sinoite (disilicon dinitride oxide), zinc incorporated on the silicon sublattice, charge 0, spin 1, about C1 symmetry, nucleus: N with 2 Si at 1.73 to 1.74 Å and 1 Zn at 1.99 Å, with the most spin, mean of 2 alike by DD-PBE0 on HSE06 geometries -> isotropic hyperfine parameter A_iso of ¹⁴N 14.0 MHz, dipolar hyperfine coupling T of ¹⁴N (A∥ = A_iso + 2T) 19.2 MHz, e²Qq/h (¹⁴N) 5.10 MHz, net spin within the atom's Voronoi cell 0.827 electrons
an isolated pair of neutral Sc and Mn atoms, lowest electronic state found, relative to the separate atoms by scalar-relativistic PBE0 (remark: not checked against measurements) -> energy relative to the separated atoms at R = 1.1 Å 33.57 eV, energy relative to the separated atoms at R = 1.2 Å 19.73 eV, energy relative to the separated atoms at R = 1.3 Å 11.36 eV, energy relative to the separated atoms at R = 1.4 Å 6.228 eV, energy relative to the separated atoms at R = 1.5 Å 3.497 eV, energy relative to the separated atoms at R = 1.6 Å 2.063 eV
activated complex of the insertion BCl3(g) + SiCl2(g) → BCl2SiCl3(g), singlet reaction channel by ωB97X-D3(BJ) -> unsigned imaginary frequency ν_i 165 1/cm, sum of Hirshfeld charges on the atoms of the first reactant -0.01 e
isolated slab with 7 metal-atom layers built from bulk P42/nmc Hf0.5Zr0.5O2 in the (110) orientation, hkl relative to a 3.6 Å × 3.6 Å × 5.2 Å cell, alternating Hf and Zr cation planes, unpassivated by r2SCAN+rVV10 (remark: not checked against measurements; the film left that phase as it relaxed, and what it became depends on the search) -> interlayer spacing between cation layers 1 and 2 (numbered from the surface with the higher vacuum level) 2.694 angstrom, interlayer spacing between cation layers 2 and 3 (numbered from the surface with the higher vacuum level) 2.637 angstrom, interlayer spacing between cation layers 3 and 4 (numbered from the surface with the higher vacuum level) 2.662 angstrom, interlayer spacing between cation layers 4 and 5 (numbered from the surface with the higher vacuum level) 2.643 angstrom, interlayer spacing between cation layers 5 and 6 (numbered from the surface with the higher vacuum level) 2.660 angstrom, interlayer spacing between cation layers 6 and 7 (numbered from the surface with the higher vacuum level) 2.653 angstrom
isolated system of one neutral chromium atom and one neutral niobium atom, lowest-energy state found, with respect to the isolated atoms by scalar-relativistic PBE0 (remark: not checked against measurements) -> energy relative to the separated atoms at R = 2 Å -1.100 eV
the intermediate in the aqueous cleavage of the Ga-O bond of Ga(OH)2(H2O)-OSn(OH)3 (a cluster model of an oxide of In, Ga, Zn or Sn, such as IGZO or ITO) by HF, 3 further explicit waters, etchant at 1 mol/L, a path on which the metal first binds the new group; at this point: with the bond whole and a new group other than water on the metal by B3LYP-D4/C-PCM -> length of the Ga–O bond to the leaving group 1.892 angstrom, Ga–F bond distance (new bond) 1.819 angstrom, angle between the newly bound group and the leaving group at the reaction center 107 °
a Si dangling bond (backed by three C) near the interface of SiO2 on the polar faces of 4H-SiC, 0.8 Å into the 4H-SiC from interface 1, the Si face, (0001), of 4H-SiC against SiO2, total charge 0, reaction: Si• + HF → Si-F + H by r2SCAN+rVV10 (remark: one path at one site in one model; the released atom ends up bonded, not free; not checked against measurements) -> energy change of the reaction (products minus reactants) -1.77 eV
pristine C54-TiSi2(001), reaction Ru(tmm)(CO)3 → Ru(tmm)(CO)2* + CO* (with further changes of bonds; Ru(tmm)(CO)3 = tricarbonyl(trimethylenemethane)ruthenium), 1.57 nm² supercell by r2SCAN+rVV10 (remark: this method missed its lab check on barriers; a higher saddle may lie on the way; other bonds change too; the slab has a lower form) -> E_TS − E_IS, with the adsorbed state as initial state (IS) 0.59 eV, ΔE‡ relative to the separated reactants -2.39 eV
polar orthorhombic (Pca21) ZrO2 with Gd on 6.25% of the cation sites and compensating vacancies on 1.56% of the O sites, (001) film at +3% biaxial strain, one quasi-random Zr30Gd2O63 cell, uniform polarization reversal with oxygen crossing the cation planes, through Pbcm by DFT-LDA (remark: the same calculation in r2SCAN+rVV10 missed its lab check; real films switch at far lower fields) -> intrinsic coercive field for forward switching, from the steepest slope of the energy path 14.4 MV/cm, backward intrinsic coercive field (maximum-slope estimate from the switching path) 13.1 MV/cm
reaction RhCp(CO)2* → Rh(CO)2* + (Cp)* on Rh(111) precovered with 3.8 NH per nm², surface cell area 1.57 nm² by RPBE//rev-vdW-DF2 (remark: DFT didn't follow the whole path; the clean surface's value is doubtful; it binds differently on the clean surface) -> TS energy shift, covered minus clean surface, gas-referenced 0.82 eV
otherwise clean Si0.25Ge0.75(001)-(2×1) coherently strained to Si (−3.0% strain), reaction Cl* + H* → HCl(g) (recombinative desorption) at neighbouring atoms of two dimers in one row (Si-Cl and Si-H), 2.36 nm² surface cell by transition-state theory on HSE06-D3(BJ)//r2SCAN+rVV10 (remark: r2SCAN+rVV10 missed its lab check on barriers; a state with two lone dangling bonds may have a lower, spin-polarized form; one random arrangement of the alloy; the products lie above the transition state; the saddle may be that of another motion) -> log10 of k in 1/s for the activated step at a temperature of 300 °C -4.9, log10 of k in 1/s for the activated step at a temperature of 400 °C -2.0, log10 of k in 1/s for the activated step at a temperature of 500 °C 0.1
(103) twin interface in MnP-type NiSi by r²SCAN (remark: a lower structure may exist) -> minimum Ni-Ni distance 2.53 angstrom, closest Ni-Si approach 2.22 angstrom, minimum Si-Si distance 2.33 angstrom